Simulation summary

Task: estimate the LAK result for tetragonal Mg2Pd4Pt2B [I4/mmm, #139] (remark: doubtful: it includes the strain energy of another functional's geometry).
Answer: mixing energy relative to Mg2Pt6B and Mg2Pd6B in the Fm-3m structure -26.57 meV/atom

Task: estimate the r2SCAN+D3(BJ)-ATM result for a copper atom occupying a calcium lattice site (Cu(Ca)) in orthorhombic calcium titanate [Pnma, #62] (1 out of 8).
Answer: calculated max. energy gap near EF 1.537 eV and calculated E_gap (HOMO-LUMO) 1.077 eV
When undoped CaTiO3 (orthorhombic perovskite, Pnma) is measured, the band gap is 3.46 eV.

Task: estimate the HSE06 hybrid DFT result for Sc substituting for Pt (next to 12 Pt) in Pt7Cu [Fm-3m] (1 in 28).
Answer: density of states within about 0.4 eV of the Fermi energy 0.741 states/eV per atom

Q: What does DFT-LDA give for triclinic Cu2Au3Sn [P1, #1] (remark: doubtful: the cell and its end members may not have kept one structure)?
A: The mixing energy relative to Au5Sn and Cu5Sn in the R32 structure is -5.622 meV/atom.

Q: What does r2SCAN meta-GGA give for As substituting for Co in C15 TiCo2 [Fd-3m] (1 in 16)?
A: The a-axis lattice constant is 6.607 Å, the mean distance between the dopant and its 6 nearest neighbours is 2.352 Å and the atomic volume change ΔΩ/Ω0 is 1.279 %.

Task: estimate the HSE06 hybrid DFT result for a (001) slab of ScGe (scandium monogermanide) (thickness of about 10 Å, with substitution of the outermost Sc by Lu).
Answer: work function φ 2.60 eV

Q: What does GGA-PBEsol give for tetragonal CaIrSn3 [I4mm, #107]?
A: The bulk modulus B0 is 78 GPa.

Q: What does PET-OMAD-S (machine-learned potential) give for monoclinic Pd4PtAg3 [Pm, #6]?
A: The modulus of rigidity (Hill average) is 52.78 GPa, the E_Hill is 142.9 GPa, the highest phonon frequency at q = 0 for the cell used in the calculation is 206.4 1/cm, the mixing energy relative to Pt5Ag3 and Pd5Ag3 in the Amm2 structure is -5.013 meV/atom, the νH is 0.354 and the vL (polycrystal) is 4.269 km/s.

Task: estimate the AM05 result for a neutral native scandium interstitial (Sc(i)) in rhombohedral CsScS2 [R-3m, #166] (28-atom simulation cell) (remark: doubtful: the moment doesn't fit the electron count, so bands are partly filled on this k-mesh).
Answer: calculated max. energy gap near EF 1.903 eV and calculated E_gap (HOMO-LUMO) 0.000 eV

Q: What does r2SCAN meta-GGA give for Ag substituting for Nb in NbPt2 [Immm] (1 in 9)?
A: The density of states within about 0.4 eV of the Fermi energy is 0.579 states/eV per atom.

Task: estimate the TM result for a selenium atom occupying a phosphorus lattice site (Se(P)) in tetragonal W3P [I-42m, #121] (12.5% Se-doped).
Answer: density of states within about 0.4 eV of the Fermi energy 0.614 states/eV per atom

Q: What does r2SCAN meta-GGA give for a lead atom occupying a gold lattice site (Pb(Au)) in hexagonal NbAu2 [P6/mmm, #191] (1 out of 18) (remark: doubtful)?
A: The energy of substitution is 2.06 eV.

Q: What does r2SCAN meta-GGA give for a tin atom occupying an antimony lattice site (Sn(Sb)) (8-fold site) in monoclinic Cs6AlSb3 [P21/m, #11] (1 out of 12)?
A: The calculated max. energy gap near EF is 0.717 eV and the calculated E_gap (HOMO-LUMO) is 0.717 eV.

Task: estimate the rVV10 result for a two-dimensional structure of rhombohedral ZnIn2S4 (zinc indium sulfide) [R3m, #160] (2-layer stack) (remark: doubtful).
Answer: work function φ 4.12 eV

Task: estimate the PET-OMat-S (machine-learned potential) result for monoclinic AuBS2 [P21, #4].
Answer: Debye temperature derived from elastic moduli 264.7 K

Q: What does optB88-vdW give for a neutral strontium vacancy (V(Sr)) (10-fold site) in orthorhombic Sr2ZnAsBi [Cmc21, #36] (30-atom host supercell, chemical potentials taken from the elemental phases) (remark: doubtful: it includes the strain energy of another functional's geometry)?
A: The E_form is 3.48 eV.

Task: estimate the optPBE-vdW result for a lithium atom occupying an iron lattice site (Li(Fe)) (15-fold site) in η-Fe5Si3 (1 out of 20).
Answer: density of states within about 0.4 eV of the Fermi energy 0.916 states/eV per atom, degree of spin polarisation around EF -27.39 %, net spin magnetisation per cell 24.88 μ_B and maximum atom-resolved spin moment 1.693 μ_B

Task: estimate the PET-OMat-S (machine-learned potential) result for a neutral bismuth vacancy (V(Bi)) in trigonal BaMgBiH [P3m1, #156] (32-atom host supercell, chemical potentials taken from the elemental phases).
Answer: E_form 2.43 eV

Q: What does r2SCANh give for orthorhombic CuAgMoTe4 [P222, #16] (remark: doubtful: it includes the strain energy of another functional's geometry)?
A: The mixing energy relative to Cu2MoTe4 and Ag2MoTe4 in the P-42m structure is -2.278 meV/atom.

Task: estimate the PET-OMat-S+D3(BJ) (machine-learned potential) result for a sodium atom occupying an indium lattice site (Na(In)) in InAs (indium arsenide) (1 out of 16).
Answer: energy of substitution 1.55 eV

Task: estimate the SCAN+rVV10 result for a silicon atom occupying a tungsten lattice site (Si(W)) in tetragonal WO3 (tungsten trioxide) [P4/nmm, #129] (1 out of 8).
Answer: calculated max. energy gap near EF 1.138 eV and calculated E_gap (HOMO-LUMO) 0.000 eV
As measured, undoped WO3 (P21/c) has a band gap of 2.72 eV.

Q: What does r2SCAN meta-GGA give for Na substituting for Sn in NiAs-type PtSn [P63/mmc] (1 in 16)?
A: The energy of substitution is 0.76 eV.

Q: What does SCAN+rVV10 give for InGaS2 [I4/mcm]?
A: The calculated band gap is 0.17 eV.

Q: What does r2SCAN meta-GGA give for a neutral native strontium interstitial (Sr(i)) in monoclinic SrAu3Ge [C2/m, #12] (30-atom simulation cell) (remark: doubtful: the average over energy may be far from the value at the Fermi level itself, and can even change the other way)?
A: The density of states within about 0.4 eV of the Fermi energy is 0.357 states/eV per atom.

Q: What does DD-RSH-CAM give for As substituting for S in NaBaAgSnS4 [I-4] (6.25% As)?
A: The calculated E_gap (HOMO-LUMO) is 1.536 eV, the net spin magnetisation per cell is 1 μ_B and the maximum atom-resolved spin moment is 0.330 μ_B.

Q: What does PBEsol+DMFT give for Ti2Cu3Ga [P2/m]?
A: The highest long-lived on-site d-electron moment in the paramagnetic (PM) phase is 0.486 μ_B, the largest instantaneous d-shell magnetic moment is 1.714 μ_B and the quasiparticle mass renormalization is 1.336.

Task: estimate the r2SCAN+D4 result for the (010) surface of LiCaGaN2 [P21/c] (13.8 Å film).
Answer: surface energy 1.60 J/m²

Task: estimate the TASK result for a silver atom occupying a titanium lattice site (Ag(Ti)) in titanium dioxide-II [Pbcn, #60] (12.5% Ag-doped).
Answer: net spin magnetisation per cell 1 μ_B and maximum atom-resolved spin moment 0.326 μ_B

Task: estimate the PET-OMat-S (machine-learned potential) result for MnFe4Ni15 [P4/mmm].
Answer: bulk modulus B0 165 GPa

Task: estimate the GGA-PBEsol result for hexagonal Ca6NiAs2 [P-62m, #189].
Answer: density of states within about 0.2 eV of the Fermi energy 0.609 states/eV per atom, modulus of rigidity (Hill average) 22.13 GPa, E_Hill 56.41 GPa, elastic tensor component C11 72.70 GPa, elastic tensor component C12 30.92 GPa and elastic tensor component C13 25.21 GPa

Q: What does r2SCAN meta-GGA give for monoclinic ordered Sn0.375Ge0.625 [Cm, #8]?
A: The a-axis lattice constant is 15.81 Å, the lattice parameter b is 4.240 Å and the lattice parameter c is 7.345 Å.

Q: What does r2SCAN+D4 give for Bi substituting for Si in tetragonal SiS2 [I-42d] (1 in 16)?
A: The energy of substitution is 2.86 eV.